H6OsTh [R-3m, No. 166], +1% biaxial strain parallel to (10-10) | LDA+SOC | theoretical minimum direct band gap: 2.295 eV
RhW3 [Fm-3m, No. 225] | BEEF-vdW | formation energy per atom: 0.25 eV/atom
AgYZn4 [P6/mmm, No. 191] | r²SCAN | ρ_calc: 7.214 g/cm3 | mean nearest-neighbour (NN) spacing: 2.652 Å | a: 4.305 Å | c-axis length: 6.573 Å | Ag-site bond length averaged over the 14 nearest neighbours: 2.915 Å
BaN2Ti [P4/nmm, No. 129] | LDA (remark: doubtful) | hole effective mass (harmonic mean over directions): 0.721 m_e
Al3GaP2As2 [Amm2], +0.8% uniaxial strain along [100] | HISS | theoretical E_g: 2.22 eV
AlLiScZn [F-43m, No. 216] | PBEsol+SOC | theoretical E_g: 0.00 eV
Ga2HfMgO6 [R3, No. 146], +2.4% [11-20] uniaxial strain | AK13 | theoretical minimum direct band gap: 4.735 eV
AlAsGa2InSb3 [Cm, No. 8] | r²SCAN+SOC (remark: doubtful: it includes the strain energy of another functional's geometry) | mixing energy relative to Ga3AlAsSb3 and In3AlAsSb3 in the Cm structure: -11.56 meV/atom